ωB97X-D3(BJ) run on gaseous MoCp2(OMe), name: bis(cyclopentadienyl)(methoxo)molybdenum finished: center-to-ligand d_min(Mo–C) = 2.256 angstrom, longest center-to-ligand Mo–C distance = 2.346 angstrom, distance between Mo and O = 1.977 angstrom, angle subtended at Mo by the centres of the cyclopentadienyl rings = 144 deg, angle subtended at Mo by the cyclopentadienyl ring centre and the O atom = 108 deg
transition-state theory on rev-vdW-DF2//r2SCAN+rVV10 run on Ru(0001) (clean surface), reaction EtI → I* + C2H5* (EtI = iodoethane), lateral cell area 1.01 nm², under 10 Pa of gas (remark: this method missed its lab check on sticking probabilities; its electronic state is in doubt; with estimated vibrations) finished: log10 of the site-normalized net reaction rate in s⁻¹ at 150 °C, with competing channels neglected = 4.3, log10 of the site-normalized net reaction rate in s⁻¹ at 250 °C, with competing channels neglected = 4.3, log10 of the site-normalized net reaction rate in s⁻¹ at 350 °C, with competing channels neglected = 4.2, log10 of the site-normalized net reaction rate in s⁻¹ at 450 °C, with competing channels neglected = 4.2
r2SCAN+rVV10 run on Al/F co-substituted polar orthorhombic ZrO2, Al at 6.25% of the cation sublattice and F at 3.12% of the anion sublattice, zero stress, single Zr30Al2O62F2 SQS, lowest-energy unconstrained switching path found, 32 f.u. reversed finished: volume per cation at the transition state = 33.92 Å^3, calculated VBM–CBM gap (at the transition state) = 4.40 eV
TASK on r2SCAN geometries run on InGaZnO4 (R3m) with Sb on 25% of the In sites (3.1×10²¹ cm⁻³), crystal with Ga and Zn in separate layers, periodic array of neutral dopants, at the undoped r2SCAN lattice, no spin-orbit coupling (remark: not checked against measurements; one dopant per cell can't show mixed charge states) finished: number of free carriers each dopant contributes to the host bands = 0.00
r2SCAN+rVV10 run on SiMe3(OMe) adsorbed on bare anatase TiO2(101), molecular adsorbate, areal density 0.86 nm⁻² finished: shortest adsorbate–surface O–Ti distance = 2.27 angstrom, largest change in Si–O bond distance upon adsorption = 0.059 angstrom, largest change in C–O bond distance upon adsorption = 0.040 angstrom, largest change in Si–C bond distance upon adsorption = -0.011 angstrom
r2SCAN+rVV10//rev-vdW-DF2 run on SiCH3* dissociation to CH3* + Si* at the Si-terminated Mo3Si(110) surface (remark: the same calculation in rev-vdW-DF2 missed its lab check) finished: transition-state energy relative to the adsorbed reactant = 1.16 eV
B2GP-PLYP-D3(BJ)//ωB97X-D3(BJ) run on the gas-phase dissociative electron attachment e⁻ + Fe(CO)4(CNMe) → Fe(CO)4 + CNMe⁻ (as loosely held pieces), CNMe: methyl isocyanide (remark: not checked against measurements; the double hybrid and the other functionals disagree; a ground state's spin is unsure; spin-contaminated) finished: thermochemical threshold Eth(0 K) = 3.76 eV
HSE06 on r2SCAN geometries run on 4H-SiC (P63mc) with In on 6.25% of the C sites (3.0×10²¹ cm⁻³), periodic array of neutral dopants, site beside 4 Si (hexagonal), at the undoped r2SCAN lattice, site symmetry 3m, no spin-orbit coupling (remark: not checked against measurements; another form is close in energy, and other methods may prefer it; one dopant per cell can't show mixed charge states) finished: number of free carriers each dopant contributes to the host bands = 0.00
rev-vdW-DF2 on r2SCAN+rVV10 geometries run on organosilicate glass (SiCOH) with CH2 as a quarter of its bridges (modelled as Si32C16O48H32), one H2 molecule, at one cell's lowest site, centred 2.73 Å from the nearest atom of the undisturbed glass, closest contact H to H 2.65 Å (remark: not checked against measurements; the glass is a bond-switching model) finished: ΔE_sol (free gas → dissolved state, negative if exothermic) = -0.13 eV
CCSD(T)//ωB97X-D3(BJ) run on gas-phase DI channel e⁻ + CF2BrI → 2e⁻ + CFBrI⁺ + F finished: thermochemical threshold Eth(0 K) = 12.57 eV
PBE0-D3(BJ)//ωB97X-D3(BJ) run on gaseous SeO2(OH), name: hydroxodioxoselenium (remark: not checked against measurements) finished: vertical IP = 11.16 eV, adiabatic ionisation energy = 10.44 eV, E(neutral) − E(anion) with both at the neutral equilibrium geometry = 3.24 eV, adiabatic electron affinity (EA_a) = 3.73 eV, anion vertical detachment energy = 4.01 eV
r2SCAN on HSE06 geometries run on α-Al2O3, La substituting for Al, charge +2, spin 1, about C1 symmetry, nucleus: Al with 6 O at 1.84 to 1.98 Å, 1.88 Å from the atom with the most spin finished: local spin population from Voronoi analysis = -0.005 electrons
r2SCAN+rVV10 run on hydrogenated amorphous silicon carbide (a-SiC:H, 42 at.% H, Si40C44H60 cell), one CH4 molecule, guest at the transition state in a single cell's bottleneck, centred 1.55 Å from the closest atom of the undisturbed network, shortest nonbonded contact H···H = 1.59 Å (remark: the glass is a bond-switching model) finished: highest harmonic normal-mode frequency of the gas species with the glass network fixed = 3360 cm-1, harmonic vibrational frequency of the guest's 2nd highest mode with the glass atoms frozen = 3170 cm-1, guest harm. vib. freq. (3rd highest, glass fixed) = 3150 cm-1, harmonic vibrational frequency of the guest's 4th highest mode with the glass atoms frozen = 3030 cm-1, harmonic vibrational frequency of the guest's 5th highest mode with the glass atoms frozen = 1550 cm-1, harmonic vibrational frequency of the guest's 6th highest mode with the glass atoms frozen = 1530 cm-1
ωB97M-V//r2SCAN+rVV10 run on amorphous SiO2 surface with an OH density of 4.1 nm⁻², reaction [C2H3O2]* + RuCp2 → C5H5* + [C2H3O2]Ru(C5H5) (RuCp2 = bis(cyclopentadienyl)ruthenium) at a full inhibitor layer of acetic acid (bound by AcOH + OH* → C2H3O2* + H2O; 3.4 per nm²), less one molecule per cell,, 1.45 nm² periodic slab model (remark: not checked against measurements; from a constrained structure, not a true saddle; one patch of a glass that a learned potential made; the slab has a lower form) finished: ETS relative to the separated reactants = 2.58 eV, activation energy from the adsorbed state = 3.27 eV
r2SCAN ΔSCF on r2SCAN+rVV10 geometries run on gaseous bis(1-dimethylamino-2-propoxo)nickel (Ni(dmap)2), C atom (bonded to 2 H, N and C; one of 2 alike), isolated-molecule calculation (remark: its lab check passed, but lacked some of these elements) finished: C 1s XPS binding energy on the vacuum scale with single-line experimental calibration = 290.83 eV, C 1s core-level shift with respect to C bound to 4 H atoms in gaseous CH4 = -0.01 eV, C 1s CLS in the initial-state approximation, relative to C bonded to 4 H in an isolated CH4 molecule = 1.20 eV, screening contribution to the C 1s binding energy shift with respect to C bound to 4 H atoms in gaseous CH4 = -1.21 eV
r2SCAN+rVV10 run on WSe2 (P63/mmc), (0001) cleavage, 2H, Se/Se termination, interplanar spacing 3.25 Å at the cut (remark: not checked against measurements) finished: relaxed work of separation W_sep in the 1×1 surface cell (both surfaces combined) = 0.374 J/m², ideal work of separation W_sep to create two unrelaxed surfaces = 0.374 J/m², critical cleavage stress σc for rigid separation = 1.72 GPa, displacement jump at peak traction = 0.7 angstrom